Simulation summary

We ran r2SCAN on an ordered InP0.25As0.75(11-20) slab (R-3m, rhombohedral) (5.9 Å thick film) and found that its work function is 4.7 eV.